DFT results

compound, space group, case, functional, remark, result
amorphous In-Ga-Zn-O (In:Ga:Zn = 4:1:1), -, "O atom (neighbours In at 2.04 Å (which has 5 O), In at 2.13 Å (5 O), In at 2.30 Å (6 O); 3.77 Å from the defect) at an O vacancy holding one H (charge 0; as H on metal; the missing O was bonded to 3 In; nearest metals Ga at 2.0 Å, In at 2.3 Å, In at 2.3 Å, In at 2.6 Å and In at 3.7 Å)", HSE06 on r2SCAN geometries, a learned potential made the glass; the structure isn't a minimum in HSE06; it may ionize in a larger cell; this form is never the stable one in HSE06, net s spin on the atom (in its PAW sphere) 0.007 electrons; net p spin on the atom (in its PAW sphere) 0.070 electrons
"SiH2I2(ads) → SiH2I(ads) + I(ads) on Si-terminated NbSi2(10-12), N(CH3)2-precovered at 3.9 nm⁻²", -, surface cell area 1.53 nm², optB88-vdW//rev-vdW-DF2, "the same calculation in rev-vdW-DF2 missed its lab check on clean surfaces' barriers; the layer rearranges into a higher form than its reference, and a lower one may exist; only an estimate, as no saddle converged", reverse activation barrier from the separately adsorbed products 1.61 eV
amorphous In-Ga-O with In:Ga = 1:2, -, "Ga atom (bonded to 4 O; to 5 O without the defect; 3.17 Å from the defect) at an O vacancy holding one H (charge -1; as H on metal; the missing O was bonded to 2 In and 1 Ga; nearest metals Ga at 1.6 Å, In at 2.4 Å, In at 2.5 Å, Ga at 3.2 Å and Ga at 3.4 Å)", HSE06 on r2SCAN geometries, "such values missed their lab check; a learned potential made the glass; metals trap two of the electrons, and in HSE06 such forms are almost never as stable as charge +1; includes a lasting rearrangement of the glass", quadrupole coupling C_Q of ⁷¹Ga -30.9 MHz
P at an Ti site in a-TiB2, -, average over sites, DFT (r2SCAN), not checked against measurements; a learned potential made the glass; some hops end in hardly any well; some hops differ from the host atom's; only 2 sites gave a value; sites were chosen for an easy hop of the host's atom, activation energy of the vacancy hop relative to Ti's own (barrier difference less binding) -1.17 eV
3C-SiC, F-43m, "Zn on Si's site, neutral, 2 unpaired electrons", HSE06 (partly with r2SCAN force constants) + T-matrix, "not checked against measurements; leaves out scattering by the defect's spin or reorientation; rough, as its spin state depends on the k-points", "lowest resonant phonon-scattering frequency (sharp or broad, from the scattering phase shifts) 4.0 THz"
zinc-blende GaP, -, "Ga_P defect, charge +1, spin 3/2, about Td symmetry, nucleus: Ga with 4 Ga at 2.54 to 2.56 Å, part of the defect and with the most spin", hybrid DFT (HSE06), the ground state is unsure, net spin on the atom (in its Voronoi cell) 0.883 electrons; net s spin on the atom (in its PAW sphere) -0.008 electrons; net p spin on the atom (in its PAW sphere) 0.738 electrons; net d spin on the atom (in its PAW sphere) 0.032 electrons
amorphous In-Ga-Zn oxide (In:Ga:Zn = 2:1:3), -, "O atom (neighbours Ga at 1.89 Å (which has 5 O), In at 2.15 Å (5 O), In at 2.16 Å (6 O); 2.78 Å from the defect) at interstitial H (charge -1; as H on metal; nearest metals Zn at 1.9 Å, In at 1.9 Å, Zn at 2.1 Å, Zn at 2.2 Å and In at 3.4 Å)", r2SCAN ΔSCF, "not checked against measurements; a learned potential made the glass; usually not the lowest form at this charge; includes a lasting rearrangement of the glass; without the cell's charged background, about 0.2 eV higher per unit of positive charge", core-level O 1s binding-energy shift (relative to its element's mean in the defect-free film) -0.65 eV
amorphous In-Ga-O with In:Ga = 2:1, -, "O atom (bonded to 3 In; 3.47 Å from the defect) at an O vacancy (charge +2; the missing O was bonded to 4 In; nearest metals In at 2.1 Å, In at 2.2 Å, In at 2.4 Å, In at 2.7 Å and In at 3.2 Å)", DFT (r2SCAN), "not checked against measurements; a learned potential made the glass; without the cell's charged background, about 0.2 eV higher per unit of positive charge; with the core hole its sign may differ", initial-state O 1s binding-energy shift (relative to its element's mean in the defect-free film) -0.62 eV; initial-state O 1s binding-energy shift (relative to the same atom without the defect) 0.07 eV
CuAu-ordered GaAlAs2, P-4m2, "Fe on Al's site, an ordered alloy", r2SCAN with HSE06 band edges, "unreliable, as a larger cell changes the relaxation energy greatly; this method missed its lab check on levels", relaxation energy (electron capture at charge 0) 0.15 eV; mean phonon energy (electron capture at charge 0) 24 meV
Ir(COD)(Cp)(ads) → Ir(cyclo[CCH2CH2CHCHCH2CH2CH])(Cp)(ads) + H(ads) on Ir(211), -, "cod: 1,5-cyclooctadiene", harmonic transition-state theory on rev-vdW-DF2, "this method missed its lab check on barriers; an adsorbate's ring lies on the surface, and has nearly left its metal; the barrier may be far too high, as the path may not begin at the reactant's lowest pose", log10 of the forward rate constant in s⁻¹ (200 °C) 3.0; log10 of the forward rate constant in s⁻¹ (300 °C) 4.7; log10 of the forward rate constant in s⁻¹ (400 °C) 6.0
HfZrO4, Cmmm, Rh on Hf's site, DD-RSH-CAM, -, zero phonon line (electron capture at charge 0) 4.33 eV; relaxation energy (electron capture at charge 0) 0.94 eV; mean phonon energy (electron capture at charge 0) 82 meV; lower bound on the Huang Rhys factor (electron capture at charge 0) 11.4; classical barrier to nonradiative capture (electron capture at charge 0) 3.08 eV; emission peak if radiative (electron capture at charge 0) 3.39 eV
wurtzite ZnO, -, "Mg_Zn-Ag_Zn, charge 0, spin 1/2, about C1 symmetry, nucleus: Ag with 4 O at 2.08 to 2.29 Å, part of the defect and with the most spin", PBEsol on HSE06 geometries, -, net spin on the atom (in its Voronoi cell) 0.329 electrons
rhombohedral LaAlO3, R-3c, Ca on Al's site, DFT (r2SCAN), -, Bader charge of the Ca atom (defect charge -1) 1.47 e
amorphous Ga-Zn-O with Ga:Zn = 5:1, -, "Ga atom (bonded to 4 O; 3.47 Å from the defect) at interstitial H (charge -1; as a hydroxyl; nearest metals Ga at 2.5 Å, Ga at 2.8 Å, Ga at 2.8 Å, Ga at 2.8 Å and Zn at 3.2 Å)", DFT (r2SCAN), "not checked against measurements; a learned potential made the glass; metals trap two of the electrons; without the cell's charged background, about 0.2 eV higher per unit of positive charge; with the core hole its sign may differ", initial-state Ga 1s binding-energy shift (relative to its element's mean in the defect-free film) 0.32 eV; initial-state Ga 1s binding-energy shift (relative to the same atom without the defect) 0.14 eV
free-standing (001) slab of polar orthorhombic (Pca21) ZrO2 with 6 cation layers, -, "c as the polar axis, uptake of 3 H2O per surface plus transfer of 1 H⁺ from the positive to the negative surface, cell area 27 Å²", HSE06 on r2SCAN+rVV10 geometries, "not checked against measurements; rough, as the bare film leaves this phase", "energy change from the bare film (per cell, taking up H2O, negative if favorable) -5.491 eV"
Cu substituting for Ga near the a-SiO2/a-InGaZnO4 interface, -, "a-InGaZnO4 side of interface 1, d = 2.8 Å", TASK, one site in one model; shallow levels aren't counted; includes a wider rearrangement of the stack, stable charge with the Fermi level at the VBM of amorphous InGaZnO4 2 e; stable charge with the Fermi level at the CBM of amorphous InGaZnO4 -2 e
ceria (cerium(IV) oxide), -, Ag at the Ce position, r2SCAN with HSE06 band edges, less sure for a partly filled d or f shell; r2SCAN misplaces the host's 4f levels; the host's gap may be too narrow, transition level above valence band (+4/-1) 1.08 eV; transition level below conduction band (+4/-1) 2.55 eV
amorphous In-Ga-Zn oxide (In:Ga:Zn = 2:3:1), -, "In atom (with a share of the trapped electrons; neighbours O at 2.18, 2.21, 2.22 and 2.22 Å; H at 2.14 Å; nearest metal Ga at 2.60 Å; 1.55 Å from the defect) at an O vacancy holding one H (charge -1; as H on metal; the missing O was bonded to 1 In, 2 Ga and 1 Zn; nearest metals In at 1.6 Å, Ga at 2.0 Å, Ga at 2.1 Å, Zn at 2.7 Å and Ga at 3.5 Å)", r2SCAN ΔSCF, "not checked against measurements; a learned potential made the glass; it may ionize in a larger cell; metals trap two of the electrons, and in HSE06 such forms are almost never as stable as charge +1; without the cell's charged background, about 0.2 eV higher per unit of positive charge", core-level In 3d binding-energy shift (relative to its element's mean in the defect-free film) -0.59 eV
amorphous In-Zn-O with In:Zn = 2:1, -, "O atom (bonded to 3 In; 2.13 Å from the defect) at an O vacancy holding one H (charge -1; as H on metal; the missing O was bonded to 4 In; nearest metals In at 2.0 Å, In at 2.2 Å, In at 2.3 Å, In at 2.6 Å and Zn at 3.5 Å)", DFT (r2SCAN), "not checked against measurements; a learned potential made the glass; it may ionize in a larger cell; metals trap two of the electrons, and in HSE06 such forms are almost never as stable as charge +1; without the cell's charged background, about 0.2 eV higher per unit of positive charge; with the core hole its sign may differ", initial-state O 1s binding-energy shift (relative to its element's mean in the defect-free film) -0.32 eV; initial-state O 1s binding-energy shift (relative to the same atom without the defect) -0.49 eV
"B on Si's site with added H near the SiO2/Si(001) interface, model 2", -, 2.8 Å from interface 1 on the Si side, TASK, one site in one model; the same calculation in HSE06 missed its lab check, transition level above valence band of Si (0/-1) 0.85 eV
amorphous Al2O3 bearing 7.2 OH groups per square nanometer, -, "C atom (bonded to H, 2 C and Hf; one of 8 alike) of intact adsorbed Hf(MeCp)2Me(OMe), at a coverage of 0.45/nm²", r2SCAN on r2SCAN+rVV10 geometries, "one small patch, and a learned potential made the glass; the surface is metastable, as it has a lower form; a bond of the surface opens", "Bader charge of C (ground state) -0.22 e; Bader charge of C (with the core hole, counting its charge) -1.29 e; adsorbate's gain of Bader electrons with the core hole (which overstates the charge transfer) 0.07; range of the initial-state C 1s shifts over the like atoms (highest less lowest) 0.26 eV"
the reaction N2H4* → 2 NH2* on Mo(110) precovered with 2.9 (CH3)3CN per nm², -, 1.75 nm² cell, rev-vdW-DF2, not checked against measurements, reaction energy (each species adsorbed separately) -2.85 eV
amorphous In-Ga-Zn oxide (In:Ga:Zn = 5:1:6), -, "Zn atom (bonded to 5 O at 1.95 to 2.38 Å), defect-free, quenched sample 7", LAK on r2SCAN geometries, such values missed their lab check; a learned potential made the glass, quadrupole coupling C_Q of ⁶⁷Zn -15.1 MHz
second intermediate in the aqueous cleavage of the Ti-N bond of Ti(OH)3-NHTi(OH)3 (a cluster model of the oxidised surface of a nitride of Ti) by two HF, -, "3 further explicit waters, etchant at 1 mol/L, its parts already together, a path on which the metal first binds the new group; at this point: with the bond whole and a new group other than water on the metal", ωB97M-V/SMD//B3LYP-D4, -, Ti-N Wiberg bond order (bond to the leaving group) 0.49